Computed values

Compound & Symmetry & Functional & Remark & net spin moment [μ_B/atom] \\
\hline
Ba1 Ca1 Cr1 F7 & P2/c & HSE06 & - & 0.30 \\
Al2 S5 Zr1 & I-4 & r2SCAN+rVV10 & - & 0.00 \\
Mg4 N4 Ta1 & C2/m & r2SCAN & the magnetic order is undecided & 0.03 \\
Mo2 Os5 Th3 & P-6m2 & r2SCAN & - & 0.00 \\
Hg1 O3 Zn2 & Cmc21 & r2SCAN+rVV10 & - & 0.00 \\
ZnCrTiSe3S & P3m1 & r2SCAN+rVV10 & the magnetic order is undecided & 0.29 \\
In2 Ni1 Te4 & R-3m & r2SCAN+rVV10 & - & 0.00 \\
Ca2NiAg & Cmcm & r2SCAN & - & 0.00 \\
Al1 Fe2 Ru3 & Cmmm & r2SCAN & - & 0.00 \\
Cu3 La1 O6 & C2/c & r2SCAN & - & 0.00 \\
NiFeAl2S5 & Cm & r2SCAN+rVV10 & the magnetic order is undecided & 0.03 \\
Al2 N3 Sc1 & I4cm & r2SCAN & - & 0.00 \\